Computed values

Q: What does r2SCAN meta-GGA give for zinc-blende InSb (F-43m) (+3% biaxial strain in the (001) plane, other dimensions held)?
A: The ΔE vs. the undeformed cell is 17.33 meV per atom and the average in-plane normal stress (+ tensile, − compressive) is 2.485 GPa.

Q: What does HSE06 hybrid DFT give for stannite Cu2MnSnSe4 (I-42m) (-1% biaxial strain in the (001) plane)?
A: The highest spin magnetic moment among all atomic sites is 4.536 Bohr magnetons, the ΔE vs. the undeformed cell is 1.008 meV per atom and the average in-plane normal stress (+ tensile, − compressive) is -0.670 GPa.

Task: estimate the r2SCAN meta-GGA result for Sr₂ThLi₂Se₅ (C2/m).
Answer: ΔE_f -1.99 eV per atom

Task: estimate the PET-MAD-S 1.6 (machine-learned potential) result for BaLuPd₂Ga₂ (P3̄m1).
Answer: stiffness matrix element C44 18.18 GPa, VRH Poisson's ratio 0.331, polycrystalline longitudinal elastic wave velocity v_l 3.501 km s⁻¹, speed of sound (shear waves, polycrystal) 1.759 km s⁻¹ and Debye temperature Θ_D from the average sound velocity 207.3 K

Task: estimate the r2SCAN meta-GGA result for VMnAl (I4mm).
Answer: lowest q = 0 optical phonon frequency ν_opt (minus sign if imaginary) 231.5 cm-1

Task: estimate the r2SCAN+SOC result for ordered Sc₀.₆Ga₀.₂Al₀.₂N (R3m) (+3% uniaxial strain along [0001]).
Answer: calculated band gap 2.55 eV

Q: What does optB86b-vdW give for Ru6ZnGaSn4 (P6/mmm)?
A: The magnetization M is 0.20 μ_B/atom.

Task: estimate the HSE06 hybrid DFT result for Ta₂Zr₂Ru (I4/mmm) (on the lattice of Ta2Nb2Ru).
Answer: electronic DOS in a window of about ±0.2 eV centered on the Fermi energy 0.794 states/eV per atom

Q: What does HISS+SOC give for LiLuPdSn (F-43m)?
A: The calculated band gap is 0.43 eV.

Q: What does HSE06 hybrid DFT give for CdTl₄P₄S (R3m)?
A: The calculated band gap is 0.00 eV.

Q: What does r2SCAN meta-GGA give for RaMgPH (P3m1) (-0.5% biaxial strain in the (0001) plane) (remark: without LO-TO splitting)?
A: The highest optical phonon frequency at Γ is 1043 cm-1.

Q: What does DFT (PBEsol) give for BaMg₃ (P6₃/mmc) (remark: without LO-TO splitting)?
A: The highest optical phonon frequency at Γ is 196 cm-1.

Q: What does PBEsol+DMFT give for TiTe₂ (titanium ditelluride) (P6₃/mmc)?
A: The max. long-lived d moment (PM state) is 0.165 Bohr magnetons, the instantaneous d-shell moment (maximum over sites) is 1.544 Bohr magnetons and the quasi-particle mass in units of the bare band mass is 1.150.

Task: estimate the DFT-LDA result for RbTaSBr₄ (C2).
Answer: hole effective mass (harmonic mean over directions) 1.419 m_e

Q: What does HSE06 hybrid DFT give for WV₂Ru₅ (Fmm2)?
A: The calculated band gap is 0.00 eV.

Q: What does HSE06 hybrid DFT give for SiGe (Pmma) (remark: doubtful: it includes the strain energy of another functional's geometry)?
A: The ΔE relative to the ZB phase is -2.77 meV per atom.